Computed values

crystal  space group  system  theory  remark  result
TiB2 (titanium diboride)  P6/mmm, hexagonal  N interstitial migration  PBEsol on rescaled r²SCAN geometries  not checked against measurements; one hop wasn't confirmed by a DFT saddle, so a barrier may be higher; reaching this path from the most stable site may cost more  migration barrier for diffusion within the (001) plane (without zero-point energy) 0.51 eV; migration barrier for diffusion within the (001) plane (with zero-point energy from r2SCAN) 0.48 eV
TS geometry for migration of atomic silicon into Rh(111)  -  silicon at 1.8 atoms/nm², between the lowest-energy surface site and the lowest-energy site 2.15–4.3 Å deep  rev-vdW-DF2  the saddle leads to a state with a displaced host atom  largest displacement of a host atom 2.11 Å; strain energy of the host lattice 5.84 eV
gas-phase dissociative electron attachment e⁻ + NbCl5(OMe2) → NbCl5⁻ + Me2O  -  -  B2GP-PLYP-D3(BJ)//ωB97X-D3(BJ)  not checked against measurements  thermochemical threshold energy at 0 K -2.24 eV
4H-silicon carbide  P6_3mc, hexagonal  complex of a vacancy on the Si sublattice and B at the C position, on the hexagonal site of Si and the quasi-cubic site of C, magnetic moment 1 μB at charge +2 and 0 μB at charge +1, metastable configuration at charge +1  HISS  it has rearranged away from the named sites; a lower state was found; one charge is never the lowest (negative U); the same atoms are lower as another defect; such barriers missed their lab check, and real ones can be far lower  classical capture barrier from the configuration-coordinate curves (electron capture at charge +2) 1.52 eV; Marcus capture barrier (electron capture at charge +2) 1.33 eV
amorphous HfO2 with a surface fluorine density of 6.7 nm⁻²  -  C atom (bonded to H, 2 C and Ru, and to Hf of the surface) of intact adsorbed Ru(EtCp)2, at a coverage of 0.84/nm²  HSE06 ΔSCF on r²SCAN+rVV10 geometries  its lab check passed, but had no case like this; one small patch, and a learned potential made the glass; the surface is metastable, as it has a lower form  core-level C 1s binding energy (from the vacuum level of the adsorbate-free surface, calibrated to one measured line) 290.24 eV
H transfer to the surface, Mo((CH3)3CN)2(N(CH3)2)2* → Mo((CH3)3CN)2(CH3NCH2)(N(CH3)2)* + H*, on the (321) surface of molybdenum carrying 9.0 preadsorbed NH per nm²  -  1.67 nm² surface supercell  rev-vdW-DF2  this method missed its lab check on clean surfaces' barriers; the layer rearranges into a higher form than its reference, and a lower one may exist; it may split as it lands; the search may have missed a lower arrangement of the layer  activation barrier from the adsorbed reactant 0.72 eV
stibnite Sb2S3  Pnma  interstitial B  r²SCAN+rVV10  -  Bader charge of the B atom (defect charge +3) 1.58 e; Bader charge of the B atom (defect charge +1) 1.15 e; Bader charge of the B atom (defect charge -1) 1.18 e
(21-31) twin in hcp Ru doped with Sn at the boundary  -  1 solute atom per 0.93 nm²  RPBE  the same calculation in r2SCAN missed its lab check  segregation energy from a substitutional site in bulk Ru (negative if bound) (most stable site) -1.13 eV